Calculations on the Re interstitial in Si (most stable geometry for each charge state) with r2SCAN yield a one third of the trace of the isotropic elastic dipole tensor, Tr(P)/3, in the 0 charge state (positive if the defect expands the lattice) of 0.0 eV.
Calculations on substitutional Ga on the Mg site in MgO (most stable geometry for each charge state) with HSE06 (remark: not checked against measurements) yield a principal value of the isotropic elastic dipole tensor, P, for q = -1 and E_F = E_VBM (positive = expansive) of 15.3 eV.
With r2SCAN, we obtain for Hf at a substitutional site in Au (remark: the same calculation in PBEsol missed its lab check) a triply degenerate eigenvalue of the elastic dipole tensor (> 0 for dilatation of the crystal) of 2.5 eV.
Calculations on Sb on Rh's site in Rh in Fm-3m with r2SCAN (remark: the same calculation in PBEsol missed its lab check) yield a triply degenerate eigenvalue of the elastic dipole tensor (> 0 for dilatation of the crystal) of 9.7 eV.
With PBEsol, we obtain for the F interstitial in Cu (in the lowest-energy configuration along its migration path) (remark: this method missed its lab check) a triply degenerate eigenvalue of the elastic dipole tensor (> 0 for dilatation of the crystal) of 16.5 eV.
With RPBE, we obtain for substitutional O on the N site in TiN (remark: not checked against measurements) a triply degenerate eigenvalue of the elastic dipole tensor (> 0 for dilatation of the crystal) of 2.1 eV.
Calculations on substitutional Sb on the Ni site in B2 NiAl with PBEsol (remark: not checked against measurements) yield a triply degenerate eigenvalue of the elastic dipole tensor (> 0 for dilatation of the crystal) of 17.3 eV.
With PBEsol, we obtain for the Li interstitial in zinc-blende SiGe in F-43m (ordered phase of the alloy, lowest-energy point on the hopping path) (remark: a rival form or path lies close; not checked against measurements) a principal value of the isotropic elastic dipole tensor, P, for q = +1 and E_F = E_VBM (positive = expansive) of 3.8 eV.
With PBEsol, we obtain for In at a substitutional site in Mo (remark: this method missed its lab check) a triply degenerate eigenvalue of the elastic dipole tensor (> 0 for dilatation of the crystal) of 6.4 eV.
With PBEsol, we obtain for substitutional Ge on the Ru site in B2 RuAl (remark: not checked against measurements) a triply degenerate eigenvalue of the elastic dipole tensor (> 0 for dilatation of the crystal) of 4.7 eV.
With PBEsol, we obtain for the Ag interstitial in Ge (in the lowest-energy configuration along its migration path) (remark: the same calculation in r2SCAN missed its lab check) a principal value of the isotropic elastic dipole tensor, P, for q = +1 and E_F = E_VBM (positive = expansive) of 7.8 eV.
With PBEsol, we obtain for the O interstitial in Al (in the lowest-energy configuration along its migration path) (remark: this method missed its lab check) a triply degenerate eigenvalue of the elastic dipole tensor (> 0 for dilatation of the crystal) of 4.4 eV.
Calculations on C on As's site in zinc-blende AlAs in F-43m (in its lowest form at each charge) with HSE06 (remark: not checked against measurements) yield a principal value of the isotropic elastic dipole tensor, P, for q = -1 and E_F = E_VBM (positive = expansive) of -13.8 eV.
With RPBE, we obtain for Al on Ta's site in Ta in Im-3m (remark: the same calculation in PBEsol missed its lab check) a triply degenerate eigenvalue of the elastic dipole tensor (> 0 for dilatation of the crystal) of -2.4 eV.
Calculations on Si on Ir's site in fcc Ir in Fm-3m with r2SCAN (remark: the same calculation in PBEsol missed its lab check) yield a triply degenerate eigenvalue of the elastic dipole tensor (> 0 for dilatation of the crystal) of -4.1 eV.
Calculations on interstitial Zn in C in Fd-3m (in the lowest form on its migration path) with PBEsol (remark: the same calculation in r2SCAN missed its lab check) yield a principal value of the isotropic elastic dipole tensor, P, for q = +2 and E_F = E_VBM (positive = expansive) of 45.0 eV.
Calculations on vanadium (V, which isn't a vacancy) on W's site in W in Im-3m with PBEsol (remark: this method missed its lab check) yield a triply degenerate eigenvalue of the elastic dipole tensor (> 0 for dilatation of the crystal) of -5.3 eV.
With PBEsol, we obtain for the Sn interstitial in InP (in the lowest-energy configuration along its migration path) (remark: a rival form or path lies close; the same calculation in r2SCAN missed its lab check) a principal value of the isotropic elastic dipole tensor, P, for q = +2 and E_F = E_VBM (positive = expansive) of 14.8 eV.
Calculations on In at a substitutional site in Ag with RPBE (remark: the same calculation in PBEsol missed its lab check) yield a triply degenerate eigenvalue of the elastic dipole tensor (> 0 for dilatation of the crystal) of 2.0 eV.
Calculations on Ga at a substitutional site in Nb with r2SCAN (remark: the same calculation in PBEsol missed its lab check) yield a triply degenerate eigenvalue of the elastic dipole tensor (> 0 for dilatation of the crystal) of -3.6 eV.
Calculations on substitutional Si on the N site in rock-salt ZrN in Fm-3m with PBEsol (remark: not checked against measurements) yield a triply degenerate eigenvalue of the elastic dipole tensor (> 0 for dilatation of the crystal) of 22.7 eV.
With PBEsol, we obtain for the Ag interstitial in 3C-SiC (in the lowest-energy configuration along its migration path) (remark: a rival form or path lies close; not checked against measurements) a principal value of the isotropic elastic dipole tensor, P, for q = +1 and E_F = E_VBM (positive = expansive) of 27.0 eV.
Calculations on substitutional Re on the Sc site in L12 Al3Sc in Pm-3m with PBEsol (remark: not checked against measurements) yield a triply degenerate eigenvalue of the elastic dipole tensor (> 0 for dilatation of the crystal) of -6.1 eV.
With r2SCAN, we obtain for substitutional S on the Si site in NiSi2 in Fm-3m (remark: not checked against measurements) a triply degenerate eigenvalue of the elastic dipole tensor (> 0 for dilatation of the crystal) of 4.2 eV.